Calculated properties

In2AlGaAs2Sb2 (Pm), +3% biaxial strain in the (001) plane / PET-OMAD-S (machine-learned potential) (remark: without LO-TO splitting) / highest-frequency Γ mode without LO–TO splitting: 310 1/cm